DFT-r2SCAN run on tetragonal Al6Rh4TaTi in I4/mmm finished: ρ = 7.805 g/cm³, ⟨d_NN⟩ = 2.607 angstrom, cell parameter a = 4.150 angstrom, c = 19.82 angstrom, Ti–neighbour distance averaged over the 12 closest atoms = 2.866 angstrom, Ta–neighbour distance averaged over the 12 closest atoms = 2.866 angstrom
DFT-r2SCAN run on hexagonal AlNbNi6 in P-6m2 finished: ρ = 8.520 g/cm³, ⟨d_NN⟩ = 2.480 angstrom, cell parameter a = 5.070 angstrom, c = 4.133 angstrom, average of the 12 shortest interatomic distances from the Al site = 2.543 angstrom
DFT-r2SCAN run on CsRbSeF6 in P3m1 finished: ρ = 4.272 g/cm³, ⟨d_NN⟩ = 2.185 angstrom, cell parameter a = 6.217 angstrom, average of the 6 shortest interatomic distances from the Se site = 1.949 angstrom
DFT-PBEsol run on triclinic Cs2Nb2SSe4Te in P1 finished: ρ = 4.734 g/cm³, ⟨d_NN⟩ = 2.668 angstrom, cell parameter a = 6.252 angstrom, b-axis lattice constant = 7.457 angstrom, c = 8.089 angstrom, average of the 5 shortest interatomic distances from the Nb site = 2.537 angstrom
DFT-r2SCAN run on hexagonal Al3CuGe2Mg3 in P-62m finished: ρ = 3.880 g/cm³, ⟨d_NN⟩ = 2.610 angstrom, cell parameter a = 6.677 angstrom, c = 4.020 angstrom, average of the 9 shortest interatomic distances from the Cu site = 2.601 angstrom
DFT-r2SCAN run on monoclinic Ag2GeMgSeTe3 in Cm finished: ρ = 5.293 g/cm³, ⟨d_NN⟩ = 2.573 angstrom, cell parameter a = 8.740 angstrom, b-axis lattice constant = 8.845 angstrom, c = 7.621 angstrom, angle between the a and c axes of the conventional cell = 124.4 °
DFT-r2SCAN run on tetragonal CdGa4In in I-4m2 finished: ρ = 6.709 g/cm³, ⟨d_NN⟩ = 2.778 angstrom, In–neighbour distance averaged over the 16 closest atoms = 3.385 angstrom, Cd–neighbour distance averaged over the 16 closest atoms = 3.383 angstrom
DFT-r2SCAN run on Y2SeS2 in C2/m finished: ρ = 3.956 g/cm³, ⟨d_NN⟩ = 2.745 angstrom, cell parameter a = 7.000 angstrom, b-axis lattice constant = 11.94 angstrom, c = 6.930 angstrom, angle between the a and c axes of the conventional cell = 111.5 °
rVV10 run on monoclinic FO2PbSb in P21/m finished: ρ = 6.832 g/cm³, ⟨d_NN⟩ = 2.181 angstrom, cell parameter a = 6.003 angstrom, b-axis lattice constant = 4.155 angstrom, c = 7.464 angstrom, angle between the a and c axes of the conventional cell = 97.26 °
r2SCAN+D3(BJ) run on monoclinic GeS3SeSn in Pm finished: ρ = 4.585 g/cm³, ⟨d_NN⟩ = 2.477 angstrom, cell parameter a = 5.973 angstrom, b-axis lattice constant = 3.578 angstrom, c = 6.211 angstrom, angle between the a and c axes of the conventional cell = 90.67 °
DFT-PBEsol run on orthorhombic HfLiNO in Pmmn finished: ρ = 8.529 g/cm³, ⟨d_NN⟩ = 2.119 angstrom, cell parameter a = 3.159 angstrom, b-axis lattice constant = 4.269 angstrom, c = 6.220 angstrom, average of the 6 shortest interatomic distances from the Hf site = 2.145 angstrom
DFT-HSE06 run on In4Si3GeO14 in P1 finished: ρ = 5.227 g/cm³, ⟨d_NN⟩ = 1.731 angstrom, cell parameter a = 4.768 angstrom, b-axis lattice constant = 5.434 angstrom, c = 10.38 angstrom, Si–neighbour distance averaged over the 4 closest atoms = 1.627 angstrom